Computed values

Compound & Space group & Method & Heat of formation [eV per atom] & measured \\
\hline
NiCo2Sb3 & P63/mcm & DFT (r2SCAN) & -0.10 & - \\
Sn14Ti4RhBiO40 & P1 & r2SCANh & -2.05 & - \\
AgCuVO4 & Pnma & DFT (r2SCAN) & -1.53 & - \\
GeNbSe & C2/m & r2SCAN+rVV10 & -0.57 & - \\
HgBaO2 & P6322 & r2SCAN+rVV10 & -1.77 & - \\
Co5Ge & C2/m & DFT (r2SCAN) & 0.03 & - \\
Mg5CaO6 & C2/m & hybrid DFT (HSE06) & -2.77 & - \\
SnZr2 & P63/mmc & DFT-PBEsol & -0.55 & - \\
Hf4AsN4Te & P-3m1 & DFT (r2SCAN) & -1.59 & - \\
ordered BeSe0.5S0.5 & P3m1 & hybrid DFT (HSE06) & -1.04 & - \\
Al2Ce & I41/amd & DFT (r2SCAN) & -0.44 & Al2Ce (Fd-3m): formation enthalpy -175.73 kJ/mol (298 K) \\
ThLa2SiTe3 & P212121 & r2SCAN+rVV10 & -1.43 & - \\
Al15Ti8IrO40 & P1 & hybrid DFT (HSE06) & -3.04 & - \\
AcY2S4 & Cmcm & DFT-PBEsol & -2.19 & - \\
h-GaTe & - & HSE06+D3 & -0.39 & GaTe (C2/m): formation enthalpy -78.8 kJ/mol (298 K, calorimetry) \\
Bi2Zr10Ca2N5 & I-4m2 & DFT (r2SCAN) & -1.28 & - \\
Cu2O(SeO3) & P213 & r2SCAN+U & -0.86 & - \\
α-ZnP2 & - & DFT (r2SCAN) & -0.33 & formation enthalpy -101.7 kJ/mol, or -0.3513 eV/atom (tetragonal, 298 K) \\
Ni3Cd2Al2 & I4/mmm & DFT (r2SCAN) & -0.38 & - \\
Ta12C11As2 & P-3m1 & DFT (r2SCAN) & -0.63 & - \\
Zn2BiLi3O6 & C2/m & DFT (r2SCAN) & -1.64 & - \\
SbSeCl & P3m1 & r2SCAN+D4 & -0.60 & - \\
Zr4Te8F & P3m1 & DFT (r2SCAN) & -1.14 & - \\
NiZnBa2O5 & Pmc21 & r2SCAN+U & -2.01 & - \\